T-phase (P42/nmc) Hf₀.₅Zr₀.₅O₂ (100) film with 8 layers of metal ions and vacuum on both sides, Miller indices referred to a 3.6 × 3.6 × 5.2 Å cell, alternating Hf and Zr planes, 1 O adsorbed as peroxide per 37 Å² cell on each surface; one-shot HSE06 on r²SCAN+rVV10 orbitals and geometries (remark: not checked against measurements; it may have no barrier to the lower form; only metastable); specific surface energy (mean of both faces, relative to the crystal and free O2 at 0 K): 1.6 J/m2; E − E_ref (ref.: bulk monoclinic P21/c with isolated O₂ at 0 K): 600.2 meV per cation
cubic Ir(650) slab in No. 225, unreconstructed (110) vicinal; LDA on rescaled PBEsol geometries (remark: not checked against measurements); specific surface energy: 3.6 J/m2
isolated slab of 8 cation layers cleaved from bulk Fm-3m fluorite CeO₂ parallel to (110), surface loading of 2 HCl for every 42 Å² of each face; r²SCAN on r²SCAN+rVV10 geometries (remark: not checked against measurements); specific surface energy (mean of both faces, relative to the crystal and free HCl at 0 K): 0.0 J/m2; ΔE relative to bulk Fm-3m fluorite and free HCl (0 K): -9.6 meV per cation; ΔE_ads per HCl vs. the bare slab (exothermic if negative): -1.620 eV
cubic Ni(243) slab in No. 225, unreconstructed (111) vicinal; r²SCAN+rVV10 on rescaled PBEsol geometries (remark: not checked against measurements); specific surface energy: 2.8 J/m2; vs experiment: Ni (Fm-3m): mean surface energy = 2.28 J/m² (solid-vapor surface)
free-standing α-Ga₂O₃(10-10) slab (corundum, R-3c) with 9 cation layers, indices defined for lattice constants 5.0, 5.0, 13.4 Å, nothing adsorbed; LDA on r²SCAN+rVV10 geometries (remark: not checked against measurements); specific surface energy (mean of both faces): 1.9 J/m2; energy relative to bulk β (C2/m): 431.6 meV per cation; bulk polymorph energy of the parent structure relative to β (C2/m): -6.1 meV per cation; unsigned vacuum potential jump ΔV_vac between opposite faces: 0.02 eV
a free-standing (101) film of 6 cation layers cut from rutile (P42/mnm) GeO2, 2×1 cell, with 1 × (O replaced by 2 Cl) on each face per 46 Å² cell; PBEsol on r²SCAN+rVV10 geometries (remark: not checked against measurements); specific surface energy (mean of both faces, relative to the crystal and free HCl and H2O at 0 K): 1.1 J/m2; energy relative to the bulk rutile (P42/mnm) phase and free HCl and H₂O at 0 K: 274.9 meV per cation; ΔE_rxn per O exchanged for 2 Cl (clean-slab reference, HCl consumed, H₂O formed, negative if favored): -1.349 eV; unsigned vacuum potential jump ΔV_vac between opposite faces: 0.04 eV
vacuum-separated ZrO₂ (011) slab containing 8 cation planes and constructed from the nonpolar orthorhombic structure (space group Pbcn), indices defined for lattice constants 5.0, 5.6, 5.2 Å, nothing adsorbed; LDA on r²SCAN+rVV10 geometries (remark: not checked against measurements; the Pbcn crystal isn't quite a minimum; it may have no barrier to the lower form; only metastable); specific surface energy (mean of both faces): 1.6 J/m2
a free-standing (111) film of 5 cation layers cut from non-polar orthorhombic (Pbcn) HfO2, indexed on a 4.9 × 5.7 × 5.2 Å cell, with 2 H2O taken up on each face per 48 Å² cell; PBEsol on r²SCAN+rVV10 geometries (remark: the same calculation in r2SCAN+rVV10 missed its lab check; it may have no barrier to the lower form; only metastable); specific surface energy (mean of both faces, relative to the crystal and free H2O at 0 K): 0.2 J/m2
free-standing SnO₂(110) thin film (rutile, P42/mnm, 4 cation layers), 2×1 slab model with a 43 Å² cross section, 2 HF added to each of its two faces; r²SCAN on r²SCAN+rVV10 geometries (remark: not checked against measurements); specific surface energy (mean of both faces, relative to the crystal and free HF at 0 K): -0.2 J/m2; E_rel (refs. bulk P42/mnm rutile and free HF, 0 K): -78.3 meV per cation; ΔE_ads per HF vs. the bare slab (exothermic if negative): -2.062 eV